Calculated properties

Conduction electrons in Ag2MgSiS4 (I-4) was studied in HSE06 + spin-orbit coupling, where its S (600 K, doping 1e+18 cm⁻³) equals -407 μV K⁻¹, its S (600 K, doping 1e+19 cm⁻³) equals -217 μV K⁻¹ and its S (600 K, doping 1e+20 cm⁻³) equals -73 μV K⁻¹. Within r2SCAN + spin-orbit coupling, holes in CaP (P-62m) (remark: The undoped crystal's own electrons and holes change the coefficient by 10 μV/K or more up to 10¹⁸ per cm³ at 600 K and up to 10¹⁹ at 900 K, and the second set's often at heavier doping and lower temperature too. Those values, of which some even have their sign reversed, hang on the gap, and on giving electrons and holes the same relaxation time. r2SCAN usually makes a gap too narrow. HSE06 gives these bands a gap of 0.97 eV) is found to have a S (600 K, doping 1e+18 cm⁻³) of 488 μV K⁻¹, a S (600 K, doping 1e+19 cm⁻³) of 365 μV K⁻¹, a S (600 K, doping 1e+20 cm⁻³) of 182 μV K⁻¹ and a S (600 K, doping 1e+21 cm⁻³) of 58 μV K⁻¹. Conduction electrons in Ag6TaVS8 (P-4m2) was studied in HSE06 + spin-orbit coupling, where its S (600 K, doping 1e+18 cm⁻³) equals -756 μV K⁻¹, its S (600 K, doping 1e+19 cm⁻³) equals -557 μV K⁻¹, its S (600 K, doping 1e+20 cm⁻³) equals -358 μV K⁻¹ and its S (600 K, doping 1e+21 cm⁻³) equals -155 μV K⁻¹. Within HSE06 + spin-orbit coupling, holes in CdS (R3m) is found to have a S (600 K, doping 1e+18 cm⁻³) of 666 μV K⁻¹, a S (600 K, doping 1e+19 cm⁻³) of 469 μV K⁻¹, a S (600 K, doping 1e+20 cm⁻³) of 276 μV K⁻¹ and a S (600 K, doping 1e+21 cm⁻³) of 114 μV K⁻¹. Within r2SCAN + spin-orbit coupling, conduction electrons in Mg2ZnN2 (C2/m) (remark: The undoped crystal's own electrons and holes change the coefficient by 10 μV/K or more up to 10¹⁸ per cm³ at 900 K, and the second set's often at heavier doping and lower temperature too. Those values hang on the gap, and on giving electrons and holes the same relaxation time. r2SCAN usually makes a gap too narrow. HSE06 gives these bands a gap of 1.71 eV) is found to have a S (600 K, doping 1e+18 cm⁻³) of -395 μV K⁻¹, a S (600 K, doping 1e+19 cm⁻³) of -206 μV K⁻¹ and a S (600 K, doping 1e+20 cm⁻³) of -70 μV K⁻¹. Within HSE06 + spin-orbit coupling, electrons in CN (Pnnm) is found to have a S (600 K, doping 1e+18 cm⁻³) of -699 μV K⁻¹, a S (600 K, doping 1e+19 cm⁻³) of -501 μV K⁻¹, a S (600 K, doping 1e+20 cm⁻³) of -304 μV K⁻¹ and a S (600 K, doping 1e+21 cm⁻³) of -119 μV K⁻¹. Holes in CaB2O4(I) was studied in r2SCAN + spin-orbit coupling, where its S (600 K, doping 1e+18 cm⁻³) equals 771 μV K⁻¹, its S (600 K, doping 1e+19 cm⁻³) equals 573 μV K⁻¹, its S (600 K, doping 1e+20 cm⁻³) equals 375 μV K⁻¹ and its S (600 K, doping 1e+21 cm⁻³) equals 187 μV K⁻¹. Within r2SCAN + spin-orbit coupling, holes in In7AlP8 (F-43m) is found to have a S (600 K, doping 1e+18 cm⁻³) of 643 μV K⁻¹, a S (600 K, doping 1e+19 cm⁻³) of 446 μV K⁻¹, a S (600 K, doping 1e+20 cm⁻³) of 254 μV K⁻¹ and a S (600 K, doping 1e+21 cm⁻³) of 93 μV K⁻¹.